Within r2SCAN meta-GGA, alpha-Si3N4 (P31c, No. 159) is found to have a mh* (harmonic average over directions) of 1.387 m_0. Within DFT (PBE), WMoO6 (Cmmm, No. 65) (remark: doubtful: the gap is so narrow that the bands may be inverted) is found to have a mh* (harmonic average over directions) of 1.987 m_0. Within DFT (PBEsol), a sheet of In3GaTe2Se2 (-2% uniaxial strain in its plane, at right angles to a shortest lattice vector) (remark: doubtful) is found to have a mh* (harmonic average over directions) of 0.238 m_0. Within DFT (PBE), LiAlO2 (P41212) (-0.5% biaxial strain in the (001) plane) is found to have a mh* (harmonic average over directions) of 2.485 m_0. Within DFT (PBEsol), Ca2AlTaO6 (P4/mmm, No. 123) is found to have a mh* (harmonic average over directions) of 1.203 m_0. BaPbSn2O6 (P4/mmm) was studied in DFT (PBEsol) (remark: doubtful), where its mh* (harmonic average over directions) equals 1.408 m_0. half-Heusler HfPtGe was studied in DFT (PBEsol), where its mh* (harmonic average over directions) equals 0.317 m_0, its arithmetic mean of the Voigt and Reuss shear moduli equals 65.78 GPa, its Young's modulus (Voigt–Reuss–Hill average) equals 174.1 GPa, its elastic tensor component C11 equals 227.5 GPa and its elastic tensor component C12 equals 133.1 GPa. ZrSiC2 (P6_3mc, No. 186) was studied in DFT (PBEsol), where its mh* (harmonic average over directions) equals 0.730 m_0. Within WC, rock-salt MgS (+2% biaxial (001) strain at constant perpendicular cell length) is found to have a mh* (harmonic average over directions) of 0.485 m_0. CrO (P4_2/mmc, No. 131) (biaxially strained by -0.8% in the (001) plane) was studied in r2SCAN meta-GGA (remark: doubtful), where its mh* (harmonic average over directions) equals 3.675 m_0. SnGeO4 (R-3m, No. 166) was studied in r2SCAN meta-GGA (remark: doubtful), where its mh* (harmonic average over directions) equals 3.857 m_0. A nanosheet of GeSe was studied in LAK, where its mh* (harmonic average over directions) equals 0.289 m_0. CdZrO3 (R3c, No. 161) was studied in AM05, where its mh* (harmonic average over directions) equals 2.244 m_0. LaZnPO (P4/nmm, No. 129) (biaxially strained by +1% in the (100) plane) was studied in DFT (PBE), where its mh* (harmonic average over directions) equals 0.419 m_0, its strain-induced change in total energy equals 1.611 meV/atom and its mean in-plane stress (negative in compression) equals 1.491 GPa. orthorhombic perovskite NaZnF3 (biaxially strained by -3% in the (001) plane) was studied in r2SCAN meta-GGA (remark: doubtful), where its mh* (harmonic average over directions) equals 1.777 m_0. Within r2SCAN+rVV10, WMoSe2Te2 (P3m1, No. 156) (biaxially strained by -0.5% in the (0001) plane) is found to have a mh* (harmonic average over directions) of 1.004 m_0.